NaGaSSe in I212121
functional: LDA
ΔEf: -0.92 eV per atom

NaAgPo in P4/nmm, #129
functional: LDA
ΔEf: -0.41 eV per atom

Ce2TiAlO6 in R-3
functional: LDA
remark: doubtful: it includes the strain energy of another functional's geometry
ΔEf: -3.55 eV per atom

LuVSe₄ in I4₁/a, #88
functional: r²SCAN
ΔEf: -1.04 eV per atom

Al₂O₃ in R3m, #160
functional: MACE-MPA-0 (machine-learned potential)
ΔEf: -3.08 eV per atom
lab value: Al2O3 (rhombohedral, R-3c): formation enthalpy -1675.7 kJ/mol (298 K)

Nb₂WMo in P4mm, #99
functional: PET-MAD-S 1.6 (machine-learned potential)
ΔEf: -0.03 eV per atom

AgAu5TaNbS8 in P-4m2
functional: PET-MAD-S 1.6 (machine-learned potential)
ΔEf: -0.44 eV per atom

AgInAu in Ima2, #46
functional: HSE06
remark: doubtful: it includes the strain energy of another functional's geometry
ΔEf: -0.08 eV per atom

TiMo₂Al in F-43m, #216
functional: r²SCAN
ΔEf: -0.23 eV per atom

Zr₂RuSi₂ in P4/mbm, #127
functional: mBEEF
ΔEf: -0.92 eV per atom

SrAuZn2Sn in I4mm
functional: r2SCAN+SOC
ΔEf: -0.50 eV per atom

In₃P₂As in P3m1, #156
functional: PET-OMAD-S (machine-learned potential)
ΔEf: -0.20 eV per atom